## Pt4CuGa (C2/m)
r²SCAN results
Pt 5d contribution to N(EF) in states per eV per Pt atom: 0.46
Cu 3d contribution to N(EF) in states per eV per Cu atom: 0.24
Ga 4s contribution to N(EF) in states per eV per Ga atom: 0.053
Ga 4p contribution to N(EF) in states per eV per Ga atom: 0.16

## Ba₂NpHfO₆ (C2/m)
r2SCAN+U results
absolute local spin moment on Np including SOC: 2.47 μB

## Sc₅Mg₄Cu (P4/mmm)
r²SCAN results
μ_0M_s: 0.063 T
spin polarization at EF: 21 %

## LaIrIn (P6̄2m)
r²SCAN results
DOS at EF: 0.85 per eV per atom